Simulation summary

r2SCAN meta-GGA predicts that BiCdS2Br (C2/m, no. 12) has a band centre from the valence band top (filled shells, S 3p) of -2.07 eV, an electrons per atom (filled shells, Br 4p) of 5.6 and a band centre from the valence band top (filled shells, Br 4p) of -1.88 eV. r2SCAN+rVV10 predicts that Bi2Hg3S2Cl8 (C2/m, no. 12) has a band centre from the valence band top (filled shells, S 3p) of -2.10 eV, an electrons per atom (filled shells, Cl 3p) of 5.5 and a band centre from the valence band top (filled shells, Cl 3p) of -1.62 eV.